compound & case & functional & Hirshfeld (stockholder) charge of rhodium in the product [e] \\
\hline
reaction Rh(acac) + HF → RhH(acac)F in the gas phase & acac: acetylacetonate & ωB97X-D3(BJ) & 0.52 \\